{"formula": "wadsleyite (Mg2SiO4)", "sg": "Imma", "xc": "r2SCAN meta-GGA", "E_form [eV/atom]": -3.09, "experimental value": "formation enthalpy -2139 kJ/mol (wadsleyite, 298 K)"}
{"formula": "Mg8TiSi3O16", "sg": "#6", "xc": "DFT (PBEsol)", "calculated smallest valence-to-conduction band gap at the same k-point [eV]": 4.585}
{"formula": "Na3Mn2BiO6", "sg": "C2/m", "case": "at 5 GPa", "xc": "r2SCAN+rVV10", "net spin moment [Bohr magnetons per atom]": 0.00}
{"formula": "AlGa3TeSeS2", "sg": "P1", "case": "P1 order with 50% unlike pairs", "xc": "BEEF-vdW", "remark": "doubtful", "directionally averaged hole effective mass (harmonic mean) [m_e]": 0.301}
{"formula": "ordered Hf0.5Zr0.5V3Ge2", "sg": "#38", "case": "biaxial ε∥ = -1.2%, (001) plane", "xc": "HSE06 hybrid DFT", "remark": "doubtful: the average over energy may be far from the value at the Fermi level itself, and can even change the other way", "mean density of states in a window of roughly ±0.4 eV centred on EF [states/eV per atom]": 0.298}
{"formula": "Ga4BPAs4", "sg": "#44", "case": "biaxial ε∥ = -1%, (100) plane", "xc": "GFN1-xTB (tight binding)", "V/N [Å³ per atom]": 21.1}
{"formula": "KLaHf2O6", "sg": "#38", "case": "Amm2 symmetry before relaxation", "xc": "DFT (PBEsol)", "E_form [eV/atom]": -3.40}
{"formula": "BaOsSbO6", "sg": "#149", "xc": "DFT (PBEsol)", "mean density of states in a window of roughly ±0.2 eV centred on EF [states/eV per atom]": 0.381, "spin polarization P close to the Fermi level [%]": 68.02, "max. atomic spin moment ms [μB]": 1.818}
{"formula": "Ba2PtPdPb4", "sg": "#38", "xc": "MACE-MPA-0 (machine-learned potential)", "remark": "without LO-TO splitting", "ω_max(Γ) [cm⁻¹]": 107}
{"formula": "Bi2TeO6", "sg": "#64", "case": "biaxial ε∥ = -2%, (100) plane", "xc": "MACE-MPA-0+D3(BJ) (machine-learned potential)", "V/N [Å³ per atom]": 13.5}
{"formula": "ordered BaAl0.5Ga0.5SnH", "sg": "#156", "case": "+1.5% uniaxial deformation along [0001]", "xc": "r2SCAN meta-GGA", "V/N [Å³ per atom]": 24.6}
{"formula": "Y3Ni2MnAl3", "sg": "#189", "case": "biaxially strained by -2.25% in the (0001) plane, cell otherwise fixed", "xc": "MACE-MPA-0 (machine-learned potential)", "energy relative to the unstrained structure [meV/atom]": 10.34, "mean in-plane stress σ∥ (positive = tensile) [GPa]": -4.043}
{"formula": "ordered GaSi0.5Ge0.5O3", "sg": "#157", "xc": "DFT-LDA", "remark": "doubtful", "directionally averaged hole effective mass (harmonic mean) [m_e]": 1.031}
{"formula": "KSmO2", "sg": "#166", "xc": "DFT (PBEsol)", "density ρ [g/cm3]": 5.548, "average nearest-neighbour interatomic distance [Å]": 2.457, "unit cell dimension a [Å]": 3.532, "lattice parameter c [Å]": 18.40, "average distance from the O site to its 6 nearest neighbors [Å]": 2.570, "experimental value": "density 5.43 g/cm³ (α-NaFeO2 type, powder, directly measured, not X-ray density), a = 3.55, c = 18.55 Å (α-NaFeO2 type, X-ray powder diffraction)"}
{"formula": "lead(II,IV) oxide", "sg": "#14", "xc": "HSE06 hybrid DFT", "calculated smallest valence-to-conduction band gap at the same k-point [eV]": 2.930}
{"formula": "VW2MoSe8", "sg": "#44", "xc": "rev-vdW-DF2", "E_form [eV/atom]": -0.62}